According to r2SCAN on HSE06 geometries, O on As's site next to interstitial H in zinc-blende GaAs in F-43m (charge +1, spin 1/2, about Cs symmetry, nucleus: O with 1 H at 0.99 Å and 2 Ga at 2.02 to 2.03 Å, part of the defect, 3.24 Å from the atom with the most spin) (remark: this charge is never the stable one) has a C_Q(¹⁷O) of 6.85 MHz and a Voronoi spin population of the atom of 0.064 electrons.
At the HSE06-D3//r2SCAN+rVV10 level, HBr adsorbed on a bare amorphous Al2O3 slab (coverage 0.90 per nm², reacted: split into Br (on Al) and H (on O), 1 Br-H bond opened) (remark: not checked against measurements; one small patch, and a learned potential made the glass; other products may be lower) shows an adsorption energy of the reacted state relative to the gas-phase molecule (negative if exothermic) of -2.45 eV.
At the r2SCAN with a full core hole level, an O atom (neighbours Zn at 1.88 Å (which has 3 O), In at 2.06 Å (4 O), In at 2.12 Å (5 O); 2.43 Å from the defect) at an O vacancy (charge +2; the missing O was bonded to 3 In and 1 Ga; nearest metals In at 2.4 Å, In at 2.5 Å, Ga at 2.6 Å, In at 2.8 Å and Zn at 3.4 Å) in amorphous mixed oxide of indium, gallium and zinc in the atomic proportions 5:1:6 (spectrum broadened by 1 eV, photon energies calibrated using the experimental ZnO peak) (remark: such values missed their lab check; a learned potential made the glass) shows an O K-edge onset energy (σ = 0.25 Mb) of 531.37 eV, a centroid energy of the O K-edge absorption spectrum between 528 and 548 eV of 538.44 eV, a 1st peak energy in O K-XANES (of 4 peaks) of 533.4 eV, a position of the 2nd of 4 oxygen K-edge absorption peaks of 538.5 eV, an O K-edge absorption peak energy (3rd of 4 peaks) of 544.0 eV and a position of the 4th of 4 absorption peaks at the O K edge of 546.8 eV.
At the r2SCAN ΔSCF on r2SCAN+rVV10 geometries level, a surface Zr atom (bonded to 6 O, and to Cl of the adsorbate; 1.6 Å below the adsorbate-free surface's top heavy atom; one of 2 alike) beside intact adsorbed Cl2 on hydroxyl-covered monoclinic ZrO2(-111) with a bridging OH density of 4.5 × 10¹⁴ cm⁻² (adsorption density 0.75 nm⁻²) (remark: its lab check passed, but had no case like this; at best metastable, as a reacted form is lower; a bond of the surface opens; less sure for a transition metal in a compound) shows a zirconium 3d5/2 core-electron binding energy shift (ΔCEBE) from the same level in the substrate of -0.23 eV, an initial-state contribution to the substrate-referenced zirconium 3d5/2 binding-energy shift of -0.31 eV and a final-state relaxation term in BE(Zr 3d5/2) − BE(substrate Zr 3d5/2) of 0.08 eV.
According to RPBE//r2SCAN+rVV10, the reaction Cl* + H* → HCl(g) (recombinative desorption) at two bonded surface atoms (Al-Cl and As-H) on (110)-oriented AlAs surface, otherwise free of adsorbates (simulation cell of area 1.36 nm²) (remark: not checked against measurements) has a reaction energy ΔE with the products at infinite separation of 1.25 eV, an energy change to the adsorbed products, before desorption of 1.26 eV and a ΔE for desorption of the volatile product of -0.01 eV.
At the harmonic transition-state theory on rev-vdW-DF2 level, the reaction Ti(N(CH3)2)2Cl* → Ti(N(CH3)2)2* + Cl* on Si/Ti-terminated C54-TiSi2(131) (axes a < b < c) (remark: this method missed its lab check on barriers; the barrier may be too low, as DFT didn't follow the whole path) shows a log10 of the forward rate constant in s⁻¹ at 200 °C of 4.1, a log10 of the forward rate constant in s⁻¹ at 300 °C of 5.8, a log10 of the forward rate constant in s⁻¹ at 400 °C of 6.9 and a 300 °C reverse rate constant per site at unit coverages, log10(k/s⁻¹) of 4.7.
At the HISS level, As on Ga's site with added H near the interface of Al2O3 on cation-terminated In0.5Ga0.5As(001) (depth 0.6 Å in In0.5Ga0.5As from interface 1, upper cation-terminated In0.5Ga0.5As(001)/Al2O3 interface) (remark: one site in one model; one charge is only metastable; the passivant doesn't stay bonded at the defect; includes a wider rearrangement of the stack; the same calculation in HSE06 missed its lab check) shows a (+2/+1) charge transition level above the VBM of In0.5Ga0.5As of -0.48 eV and a (+1/0) charge transition level above the VBM of In0.5Ga0.5As of 1.15 eV.
According to r²SCAN, an In atom (bonded to 5 O; 3.15 Å from the defect) at interstitial H (charge -1; as H on metal; nearest metals Ga at 1.6 Å, In at 2.8 Å, In at 3.1 Å, In at 3.3 Å and Ga at 3.3 Å) in amorphous mixed oxide of indium, gallium and zinc in the atomic proportions 4:1:1 (remark: not checked against measurements; a learned potential made the glass; usually not the lowest form at this charge; without the cell's charged background, about 0.2 eV higher per unit of positive charge; with the core hole its sign may differ) has an In 1s XPS binding energy shift (initial-state approximation) referenced to the mean of all In sites in the defect-free film of -0.19 eV and an initial-state contribution to the In 1s binding energy shift, referenced to the same atom with no defect present of -0.09 eV.
According to r2SCAN+rVV10, a surface O atom (bonded to 2 Ga, and to Al of the adsorbate; 1.8 Å below the adsorbate-free surface's top heavy atom) beside the adsorbed product of the step O-H* + AlMe2(OiPr) → O-AlMe(OiPr)* + CH4 on OH-covered β-Ga2O3(010) (terminal hydroxyl density 5.8 nm⁻², bridging hydroxyl density 5.8 nm⁻²) (adsorption density 0.73 nm⁻²) (remark: the product may have lower forms) has a distance from O to its nearest bonded Ga neighbour of 1.81 Å, a longest O-Ga bond distance of 1.93 Å and an O–Al(ads) bond length of 1.81 Å.
At the HSE06-D3(BJ)//r2SCAN+rVV10 level, the reaction N-H* + MgCp2 → N-Mg(C5H5)* + CpH (first ligand exchange) on α-cristobalite SiO2(101) slab with 4.9 surface NH2 sites per nm² (simulation cell of area 1.63 nm²) (remark: not checked against measurements; a ligand has slipped in that state; the surface is metastable, as it has a lower form) shows an initial-state adsorption energy ΔE_ads (negative if energetically favourable) of -1.13 eV.
At the r2SCAN+rVV10 level, the 6-cation-layer unsupported (101) slab of anatase TiO2 (space group I41/amd) (1 Y_Ti and 1 H_i in a bare 2×1 cell of 39 Å², dopants in the innermost layers) (remark: not checked against measurements; the k-mesh can miss a band edge) shows an ionization energy of the surface with the higher vacuum level of 7.67 eV, an ionisation energy on the lower-vacuum-level side of 7.54 eV, a higher-vacuum-level-side electron affinity of 5.00 eV, a lower-vacuum-level-side electron affinity of 4.87 eV and a computed VBM–CBM gap (counting any surface states) of 2.67 eV.
According to r2SCAN+rVV10, rutile TiO2 with 4 Zn for Ti and 8 Ta for Ti in 12 formula units (lowest arrangement found, stress-free, space group P42/mnm) (remark: not checked against measurements) has an average bond length d_av of Ta of 1.983 Å, a shortest bond distance involving tantalum of 1.975 Å, a CN_eff(Ta) of 6, a maximum displacement of tantalum atoms from their ideal sites of 0.01 Å, an average bond length d_av of Zn of 2.103 Å and a shortest bond distance involving zinc of 2.074 Å.
At the HSE06 level, a V_O–2F complex near the SiO2/4H-SiC(11-20) interface (a-SiO2 side of interface 1, d = 0.6 Å) (remark: one site in one model; not checked against measurements) shows a passivation energy (negative if exothermic) relative to molecular F2, for E_F at the 4H-SiC mid-gap of -7.39 eV and a passivation reaction energy (negative if exothermic) from 2 HF, releasing H2 (Fermi level at mid-gap of 4H-SiC) of -1.58 eV.
According to r2SCAN on HSE06 geometries, Ir on Ti's site in tetragonal SrTiO3 in I4/mcm (charge +1, spin 1, about C1 symmetry, nucleus: Ir with 6 O at 1.88 to 1.98 Å, part of the defect and with the most spin) (remark: transition-metal guests' couplings missed their lab check; some of the distortion may be the host's own; the orbital term is left out, and may be large; the isotropic part lacks core polarization; in a test radical the isotropic part was over 25% off the all-electron value) has an anisotropic ¹⁹³Ir hyperfine constant b (A∥ = a + 2b) of 8.69 MHz.
According to PBEsol, the band of the skeletal bend at Ti bonded to three Ir and three N (one mode per cell) at the reacting site after the step Ti(NMe2)4 → Ti(NMe2)3* + NMe2* on bare iridium (111) substrate (simulation cell of 1.0 nm²) (remark: such values missed their lab check in r2SCAN+rVV10; the product may have lower forms) has a harmonic normal-mode frequency of 318 1/cm.
At the HISS level, W_Ga near the a-HfO2/a-InGaZnO4 interface (a-InGaZnO4 side of interface 1, d = 1.4 Å) (remark: one site in one model; one charge is only metastable; includes a wider rearrangement of the stack) shows a thermodynamic charge-state transition energy (+2/+1) measured from the valence band top of amorphous InGaZnO4 of 5.29 eV and a thermodynamic charge-state transition energy (+2/0) measured from the valence band top of amorphous InGaZnO4 of 4.66 eV.